Q: What does r2SCAN+rVV10 shifted to the HSE06 gap give for C$_{18}$H$_{12}$CrF$_6$ (No. 2)?
A: The energy at which direct absorption first reaches 1 per micrometre is 2.81 eV, the calculated energy difference ΔE (absorption onset minus band gap) is 0.11 eV, the energy at which direct absorption first reaches 10 per micrometre is 4.33 eV, the direct contribution to the absorption coefficient at 589 nm is 0.00 per μm and the maximum theoretical PV efficiency for a 0.5-micrometer-thick absorber (direct absorption only) is 5.4 %.

Q: What does DFT (r2SCAN) give for Zr$_2$VAlN (No. 123)?
A: The first-neighbor distance r(V–N) is 1.91 Å, the first-neighbor distance r(Zr–N) is 2.28 Å and the first-neighbor distance r(Zr–Al) is 2.97 Å.

Task: estimate the DFT (r2SCAN) result for Nb$_4$CoP (No. 124).
Answer: Co–Co nearest-neighbor distance 2.50 Å, P–P nearest-neighbor distance 2.50 Å and first-neighbor distance r(Nb–Co) 2.58 Å

Q: What does r2SCAN+U give for CaFeO$_2$Cl (No. 12)?
A: The bulk modulus is 73 GPa.

Task: estimate the r2SCAN+rVV10 result for RbEuSiS4 (P212121).
Answer: d ln M/d ln V 0.09 and bulk modulus −V(∂P/∂V) 24.2 GPa

Q: What does DFT (r2SCAN) give for Sr$_3$BiO$_6$ (No. 14)?
A: The first-neighbor distance r(Bi–O) is 2.08 Å and the first-neighbor distance r(Sr–O) is 2.43 Å.

Q: What does DFT (r2SCAN) give for CaIrZnGa (No. 36)?
A: The stiffness coefficient c$_{11}$ is 131 GPa, the stiffness coefficient c$_{12}$ is 33.3 GPa, the stiffness coefficient c$_{13}$ is 79.7 GPa, the stiffness coefficient c$_{22}$ is 80.8 GPa, the stiffness coefficient c$_{23}$ is 25.5 GPa and the stiffness coefficient c$_{33}$ is 91.3 GPa.

Task: estimate the DFT (r2SCAN) result for La2Zn2Sn (Cmmm).
Answer: bulk modulus 61 GPa